DFT results

When MnP-type nickel monosilicide (space group No. 62) ((010) in-plane biaxial strain of -1%) is calculated with MACE-MPA-0 (machine-learned potential), the energy relative to the unstrained structure is 0.944 meV per atom and the half-trace of the in-plane stress tensor (compression negative) is -1.210 GPa.
We ran DFT-PBE on a sheet of W2S3Se (+1.5% biaxial strain in its plane) and found that its energy relative to the unstrained structure is 6.684 meV per atom and its average in-plane stress (tensile positive) is 2.387 N/m.
We ran SevenNet-0 (machine-learned potential) on CaCuAlSb2 (space group P3m1) (-0.75% biaxial strain in the (0001) plane) and found that its energy relative to the unstrained structure is 0.791 meV per atom and its half-trace of the in-plane stress tensor (compression negative) is -0.654 GPa.
When a nanosheet of ordered W₀.₅Mo₀.₅STe (biaxially strained in plane by +2%) is calculated with Stillinger-Weber (force field), the energy relative to the unstrained structure is 8.687 meV per atom and the average in-plane stress (tensile positive) is 2.040 N/m.
When NbCoCu (space group No. 74) (+2.4% strain along [001], no Poisson relaxation) is calculated with PET-OMat-S (machine-learned potential), the energy relative to the unstrained structure is 5.845 meV per atom and the stress along the uniaxial loading direction (positive for tension) is 5.699 GPa.
We ran MACE-MPA-0 (machine-learned potential) on Ni3Ag2CuSn2 (space group Pm) (+1.5% biaxial strain in the (010) plane) and found that its energy relative to the unstrained structure is 3.168 meV per atom and its half-trace of the in-plane stress tensor (compression negative) is 2.116 GPa.
We ran DFT-PBE on CuPt-type In₀.₅Ga₀.₅As ((0001) in-plane biaxial strain of +1%) and found that its energy relative to the unstrained structure is 1.587 meV per atom and its half-trace of the in-plane stress tensor (compression negative) is 1.134 GPa.
We ran vdW-DF2 on vanadyl arsenate (VAsO₅) (space group No. 2) ((001) in-plane biaxial strain of +2%) and found that its energy relative to the unstrained structure is 4.391 meV per atom and its half-trace of the in-plane stress tensor (compression negative) is 2.226 GPa.
When ScCo₄Al₈ (space group No. 139) ((110) in-plane biaxial strain of +1.6%) is calculated with PET-OMat-S (machine-learned potential), the energy relative to the unstrained structure is 5.346 meV per atom and the half-trace of the in-plane stress tensor (compression negative) is 3.774 GPa.
When ordered Cd₀.₂Zn₀.₈Te (space group No. 119) ((001) in-plane biaxial strain of +0.5%) is calculated with DFT (LDA), the energy relative to the unstrained structure is 0.271 meV per atom and the half-trace of the in-plane stress tensor (compression negative) is 0.294 GPa.
When Hf2ZrTiO8 (space group P2/m) (+0.5% uniaxial strain along [001]) is calculated with SevenNet-0+D3(BJ) (machine-learned potential), the energy relative to the unstrained structure is 0.104 meV per atom and the stress along the uniaxial loading direction (positive for tension) is 0.560 GPa.
We ran DFT-PBEsol on ordered Mg₀.₆Zn₀.₄O (space group No. 12) (under uniaxial strain of -3% in the [001] direction) and found that its energy relative to the unstrained structure is 7.829 meV per atom and its stress along the uniaxial loading direction (positive for tension) is -8.460 GPa.
We ran PBE+D3(BJ) on Ta₃WS₈ (space group No. 44) ((010) in-plane biaxial strain of +1.2%) and found that its energy relative to the unstrained structure is 4.313 meV per atom and its half-trace of the in-plane stress tensor (compression negative) is 3.173 GPa.
When CoAl3 (space group Pm-3m) (-3% uniaxial strain along [111]) is calculated with CHGNet 0.3.0 (machine-learned potential), the energy relative to the unstrained structure is 5.040 meV per atom and the stress along the uniaxial loading direction (positive for tension) is -4.104 GPa.
We ran PET-OMat-S+D3(BJ) (machine-learned potential) on gallium nitride (GaN) (under uniaxial strain of +1% in the [112̄0] direction) and found that its energy relative to the unstrained structure is 1.079 meV per atom and its stress along the uniaxial loading direction (positive for tension) is 2.952 GPa.
When WMo (space group Cmmm) (+1.5% biaxial strain in the (010) plane) is calculated with CHGNet 0.3.0 (machine-learned potential), the energy relative to the unstrained structure is 6.686 meV per atom and the half-trace of the in-plane stress tensor (compression negative) is 4.335 GPa.
We ran PET-MAD-S 1.6 (machine-learned potential) on rutile (titanium dioxide) ((001) in-plane biaxial strain of -1.5%) and found that its energy relative to the unstrained structure is 5.443 meV per atom and its half-trace of the in-plane stress tensor (compression negative) is -5.737 GPa.
We ran PET-OMat-S+D3(BJ) (machine-learned potential) on ordered Hf₀.₂Zr₀.₈O₂ (space group No. 87) ((001) in-plane biaxial strain of -1.5%) and found that its energy relative to the unstrained structure is 9.562 meV per atom and its half-trace of the in-plane stress tensor (compression negative) is -9.604 GPa.
When TaNb₅N₆ (space group No. 25) ((100) in-plane biaxial strain of -1%) is calculated with DFT-PBEsol, the energy relative to the unstrained structure is 5.258 meV per atom and the half-trace of the in-plane stress tensor (compression negative) is -7.571 GPa.
When NiAs-type CrSe (space group P63/mmc) (+1.8% shear strain between [1-100] and [0001]) is calculated with CHGNet 0.3.0 (machine-learned potential) (remark: not the ground state), the energy relative to the unstrained structure is 0.619 meV per atom and the shear stress is 0.506 GPa.
We ran DFT-PBE on BaSrCaMgSi₂O₈ (space group No. 156) (under uniaxial strain of -3% in the [0001] direction) and found that its energy relative to the unstrained structure is 9.248 meV per atom and its stress along the uniaxial loading direction (positive for tension) is -7.594 GPa.
We ran DFT-PBEsol on Pb3Ti2SnO9 (space group Pm) (-1% biaxial strain in the (001) plane) and found that its energy relative to the unstrained structure is 2.272 meV per atom and its half-trace of the in-plane stress tensor (compression negative) is -2.587 GPa.
When ordered AlAs₀.₅Sb₀.₅ (space group No. 160) (biaxially strained by +1% in the (0001) plane, cell otherwise fixed) is calculated with DFT-PBEsol, the energy relative to the unstrained structure is 2.260 meV per atom and the half-trace of the in-plane stress tensor (compression negative) is 1.408 GPa.
When TiNbCo₄ (space group No. 216) ((110) in-plane biaxial strain of +1.5%) is calculated with PET-MAD-S 1.6 (machine-learned potential), the energy relative to the unstrained structure is 6.327 meV per atom and the half-trace of the in-plane stress tensor (compression negative) is 5.433 GPa.